Simulation summary

1. FeIr3Ga2 (P4/mmm), (101) surface, 5.7 Å film: optB88-vdW (remark: doubtful: it includes the strain energy of another functional's geometry) surface energy γ 2.27 J/m2
2. Fe4NiAl5 (P4/mmm), Pt substituting for Ni, 1 in 4: PBEsol (remark: doubtful) cell spin magnetic moment 9.196 Bohr magnetons